Calculated properties

| crystal | case | theory | remark | result |
|---|---|---|---|---|
| amorphous InGaZnO4 with 6.9 OH/nm² | reaction O-H* + O-BCl2* → (O)2BCl* + HCl (later ligand exchange; following O-H* + BCl3 → O-BCl2* + HCl; the grafted B is bonded to one O and one OH of the surface), 1.16 nm² cell | ωB97M-V//r2SCAN+rVV10 | r2SCAN+rVV10 missed its lab check on barriers; a higher saddle may lie on the way; no saddle was found; one patch of a glass that a learned potential made | activation barrier relative to the start of the reaction pathway 1.44 eV |
| amorphous Al2O3 with 7.2 OH/nm² | reaction [C4H12NSi]* + Mo(PhEt)2 → [C4H12NSi]Mo(PhEt)* + PhEt (Mo(PhEt)2 = bis(ethylbenzene)molybdenum) at a full inhibitor layer of bis(dimethylamino)dimethylsilane (bound by SiMe2(NMe2)2 + H* → SiC4H12N* + C2H7N; 1.8 per nm²), less one molecule per cell,, 1.11 nm² cell | optB88-vdW//r2SCAN+rVV10 | not checked against measurements; crowded by its periodic images; from a constrained structure, not a true saddle; one patch of a glass that a learned potential made; the slab has a lower form | energy barrier with respect to the adsorbed state 3.06 eV |
| H-passivated AlN(0001) | reaction SiH4(g) + H* → SiH3* + H2(g) (exchange with a surface group; the molecule's H atom bonds to the surface group's H atom, and the rest of the molecule stays on the surface) at a surface Al atom, H on three top atoms in four, 1.00 nm² cell | HSE06-D3(BJ)//r2SCAN+rVV10 | not checked against measurements | activation energy with respect to the adsorbed reactant 1.08 eV; ETS − E(separated reactants) 0.08 eV; reverse barrier height with respect to the products in their adsorbed state 1.08 eV |
| InP (001) (clean, 2x4 mixed-dimer reconstruction) | reaction Zn(C2H5)2(g) → ZnC2H5* + C2H5* (dissociative adsorption; ZnC2H5 goes to the P atom and C2H5 to the In atom) at the two atoms of one dimer (bare In and bare P), 2.77 nm² cell | r2SCAN+rVV10 | this method missed its lab check on barriers; no saddle was found; the barrier from the intact adsorbed state is unknown | activation barrier relative to the start of the reaction pathway 0.00 eV |
| otherwise H-covered Si(001)-2×1 with rebonded SB steps | reaction SiH3CH3(g) → SiH3* + CH3* (dissociative adsorption) at two neighbouring rebonded atoms at a step's foot (bare Si and bare Si), 4.73 nm² cell | HSE06-D3(BJ)//r2SCAN+rVV10 | r2SCAN+rVV10 missed its lab check on barriers | activation energy with respect to the adsorbed reactant 0.96 eV; ETS − E(separated reactants) 0.52 eV; reverse barrier 3.18 eV; overall energy barrier (largest rise from any state to a later one) 0.96 eV |
| hydroxylated α-cristobalite SiO2(101) with 4.9 single silanols per nm² | reaction O-SiMe2(NMe2)* + N2O → O-SiMe(NMe2)(OMe)* + N2 (oxidant's insertion; following O-H* + SiMe2(NMe2)2 → O-SiMe2(NMe2)* + HNMe2; the grafted Si is bonded to one O of the surface), 1.63 nm² cell | ωB97M-V//r2SCAN+rVV10 | not checked against measurements | activation energy with respect to the adsorbed reactant 2.78 eV; ETS − E(separated reactants) 2.50 eV; reverse barrier height with respect to the products in their adsorbed state 6.19 eV; ΔE‡_overall, largest rise from any state to a subsequent one, desorption step included 2.78 eV |
| hydroxylated wurtzite ZnO(0001), with 5.6 bridging OH per nm² | etch step *Zn + *OH + HBr(g) → *Zn-Br + H2O(g) (HBr turning OH into H2O), 1.08 nm² cell | r2SCAN+rVV10 | not checked against measurements; no saddle was found; the polar slab has an unscreened field | Ea from the start of the path 0.00 eV |
| bare (101) surface of anatase TiO2 | etch step SF4(g) → F (on 1 Ti) + SF3 (on 1 O) (SF4 breaking its S-F bond), 1.16 nm² cell | r2SCAN+rVV10 | not checked against measurements; no saddle was found; the barrier from the intact adsorbed state is unknown | Ea from the start of the path 0.00 eV |
| Mo(110) (clean surface) | reaction imidazole → N2C3H3* + H* (by N-H scission), 1.12 nm² cell | rev-vdW-DF2//r2SCAN+rVV10 | r2SCAN+rVV10 missed its lab check on barriers | energy barrier with respect to the adsorbed state 0.89 eV; energy of the transition state with respect to the separated reactants -1.40 eV |
| amorphous Si2N2O with 1.7 NH2, 3.4 OH and 3.4 NH per nm² | reaction NH2* + H2O2 → OOH* + NH3 (surface group's replacement), 1.18 nm² cell | ωB97M-V//r2SCAN+rVV10 | not checked against measurements; its edge-sharing tetrahedra may be unusually reactive; one patch of a glass that a learned potential made | activation energy with respect to the adsorbed reactant 0.69 eV; ETS − E(separated reactants) -0.02 eV; reverse activation energy from an intermediate 0.89 eV |
| methylated silica glass (SiCOH) with three Si atoms for every two methyl groups (simulation cell Si27C18O45H54) | reaction Si-O + HF → Si-F + H-O of one molecule with one Si-O bond, at the bond with the lowest transition state found | PBE0-D3(BJ) on r2SCAN+rVV10 geometries | barely checked against measurements; the glass is a bond-switching model; probably about 0.2 eV too low, to judge by coupled cluster on molecules | barrier height from the molecule's lowest-energy configuration adjacent to the bond 1.07 eV |
| clean Si(001)-2×1 with −1.5% in-plane biaxial strain | reaction Sn (second layer) + Si (top layer) → Sn (top layer) + Si (second layer) (direct exchange between the top two layers; the two bonded atoms swap places directly, with no adatom or vacancy to help), 2.29 nm² cell | HSE06-D3(BJ)//r2SCAN+rVV10 | not checked against measurements; a bare dimer is flat rather than buckled in some state; a spin crossing wasn't calculated; a structure isn't fully relaxed; its electronic state is in doubt | activation energy 0.99 eV; reverse activation energy from an intermediate 1.42 eV; overall energy barrier (largest rise from any state to a later one) 1.04 eV |
| Sc2O3 (amorphous) | reaction Sc-O + H2O → Sc-OH + H-O of one molecule with one Sc-O bond, at the bond with the lowest transition state found | r2SCAN on r2SCAN+rVV10 geometries | barely checked against measurements; a learned potential made the glass; probably about 0.2 eV too low, to judge by coupled cluster on molecules; the search is unsure in glasses with a metal; the molecule may have easier ways to react; the attacked bond doesn't fully break | barrier height from the molecule's lowest-energy configuration adjacent to the bond 0.59 eV |
| otherwise H-covered germanium(001)-2×1, strained by −1.5% in-plane | reaction Cl* + H* → HCl(g) (recombinative desorption) at the two atoms of one dimer (Ge-Cl and Ge-H), 2.48 nm² cell | HSE06-D3(BJ)//r2SCAN+rVV10 with a ωB97M-V cluster correction | r2SCAN+rVV10 missed its lab check on barriers | activation energy 1.93 eV; reverse barrier height with respect to the products in their adsorbed state 0.08 eV; ΔE‡_overall, largest rise from any state to a subsequent one, desorption step included 2.15 eV |
| amorphous HfO2 with 6.7 OH per nm² | reaction triazole → C2H2N3* + H* (by N-H scission; triazole = 1,2,4-triazole), 1.19 nm² cell | rev-vdW-DF2//r2SCAN+rVV10 | r2SCAN+rVV10 missed its lab check on barriers; one patch of a glass that a learned potential made | energy barrier with respect to the adsorbed state 0.40 eV; energy of the transition state with respect to the separated reactants -0.90 eV |
| Cu(111) (clean surface) | reaction SiH3(nBu) → C4H11Si* + H* (by C-H scission; SiH3(nBu) = butylsilane), 0.88 nm² cell | optB88-vdW//r2SCAN+rVV10 | r2SCAN+rVV10 missed its lab check on barriers | energy barrier with respect to the adsorbed state 1.36 eV; energy of the transition state with respect to the separated reactants 0.89 eV |